| Crystal | Symmetry | Case | Functional | Remark | Result |
|---|---|---|---|---|---|
| SmCuO2 | R-3m | - | GW (G₀W₀@r2SCAN) | 4f levels left out | calculated band-gap energy 4.1 eV |
| FeAs2 | Pnnm | holes | HSE06+SOC | - | maximum power factor per unit relaxation time (PF/τ) at 300 K 31 ×10¹⁰ W/(m K² s); maximum power factor per unit relaxation time (PF/τ) at 600 K 90 ×10¹⁰ W/(m K² s); maximum power factor per unit relaxation time (PF/τ) at 900 K 130 ×10¹⁰ W/(m K² s) |
| FeIrMgNb | F-43m, no. 216 | - | r²SCAN | - | Nb 4d partial density of states at the Fermi level per eV per Nb atom 0.34; Fe 3d partial density of states at the Fermi level per eV per Fe atom 1.10; Ir 5d partial density of states at the Fermi level per eV per Ir atom 0.28 |
| Ga2PtTi | P4/mmm, no. 123 | - | r²SCAN | - | principal EFG component Vzz at the Pt site 10.6 ×10²¹ V/m²; Pt quadrupolar asymmetry parameter ηQ 0.00 |